Computed values

CdHgMgTe3 [No. 8], (010) face, 9.2 Å film
functional: r2SCAN+rVV10
E_vac − E_CBM: 3.80 eV

BaCl4Pd [No. 60], (010) face, 6.2 Å film
functional: r2SCAN
E_vac − E_CBM: 4.29 eV

Cs2Sb2Al2O7 [P-3m1], (10-10) surface, 9.9 Å film
functional: rSCAN
E_vac − E_CBM: 2.60 eV

AsCaHZn [No. 166], (11-20) face, 4.1 Å film
functional: r2SCAN
E_vac − E_CBM: 2.50 eV

Cl2LiRb [No. 129], (100) face, 7.1 Å film
functional: PBEsol
E_vac − E_CBM: 1.51 eV

Br2CaClIn [No. 63], (110) face, 12.2 Å film
functional: PBEsol
E_vac − E_CBM: 2.99 eV

CGe3Si [No. 8], (010) face, 5.5 Å film
functional: HSE06
E_vac − E_CBM: 4.15 eV

AlAsGaSb [No. 26], (010) face, 7.2 Å film
functional: HSE06
E_vac − E_CBM: 3.93 eV

AlBInP3 [No. 31], (100) face, 11.1 Å film
functional: vdW-DF3-opt2
E_vac − E_CBM: 4.43 eV

As2Ge3P [No. 12], 2D sheet, 1 layer
functional: vdW-DF2
E_vac − E_CBM: 4.12 eV

AlGaP2 [No. 11], (001) face, 12.9 Å film
functional: r2SCAN+D4
E_vac − E_CBM: 3.81 eV

PtSSe [No. 164], 2D sheet, 2 layers
functional: BEEF-vdW
remark: doubtful
E_vac − E_CBM: 5.80 eV

As2Ba2Mg [No. 36], (100) face, 9.1 Å film
functional: SCAN+rVV10
E_vac − E_CBM: 2.60 eV

F6RbRu [No. 166], (11-20) face, 11.7 Å film
functional: r2SCAN+D3(BJ)-ATM
E_vac − E_CBM: 6.43 eV

BeK2O2 [No. 14], (010) face, 8.6 Å film
functional: HSE06
E_vac − E_CBM: 1.21 eV

CN2Zn [No. 122], (110) face, 12.4 Å film
functional: PBEsol
E_vac − E_CBM: 3.03 eV